Computed values

1. W5Au (Cmmm): r2SCAN lowest optical-branch frequency at the BZ center (negative for an imaginary mode) 27.62 cm⁻¹
2. MoP2 (Cmc2_1), -1% equibiaxial strain in (100): PET-MAD-S 1.6 (machine-learned potential) lowest optical-branch frequency at the BZ center (negative for an imaginary mode) 201.2 cm⁻¹
3. BaSr3Pt2I2 (Pm): WC (remark: doubtful: it includes the strain energy of another functional's geometry) formation energy from the elements -1.16 eV per atom
4. Sn3Si2Ge (Imm2), -0.5% biaxial strain in the (001) plane: HSE06 first-shell Si bond distance (max.) 2.604 Å, strain along the (001) plane normal 0.423 %
5. gamma-GeTe: MACE-MPA-0 (machine-learned potential) (remark: doubtful) maximum zone-centre vibrational frequency of the computational cell 179.5 cm⁻¹
6. AlBN2 (Pm), uniaxial [100] strain of +2%, laterally clamped: rVV10 E_strain 2.849 meV atom⁻¹, uniaxial stress (tension positive) 4.539 GPa
7. YHfAu4 (P4/mmm): PET-OMAD-S (machine-learned potential) (remark: without LO-TO splitting) highest-frequency Γ mode without LO–TO splitting 176 cm⁻¹
8. ordered Ge0.5Si0.5C (P-6m2), ε_[1-100] = +1.5%, uniaxial: r²SCAN+D3(BJ) E_strain 4.614 meV atom⁻¹, uniaxial stress (tension positive) 6.665 GPa
9. KRbLaYTe4 (P2/m), +1.6% equibiaxial strain in (001), other strain components zero: PBEsol E_strain 3.929 meV atom⁻¹, mean in-plane stress (negative in compression) 1.028 GPa
10. BaCa2Mg (Fm-3m): vdW-DF3-opt2 DOS within ~0.2 eV of E_F 0.779 states/eV per atom
11. InBr2Cl (C2): SevenNet-l3i5+D3(BJ) (machine-learned potential) formation energy from the elements -1.13 eV per atom
12. ScCu2Ga (P4/mmm): PBEsol K_0 106 GPa
13. ordered Na0.5K0.5Cl (R-3m): HSE12s calculated direct gap E_g,dir 6.486 eV
14. Ba2CuO2Cl (R-3m): HSE06 calculated E_gap 3.95 eV
15. CaSrSTe (R3m): rVV10 formation energy from the elements -1.98 eV per atom
16. MgCdZn2O4 (I-4m2), +1% equibiaxial strain in (001): r2SCAN atomic volume 10.8 Å3/atom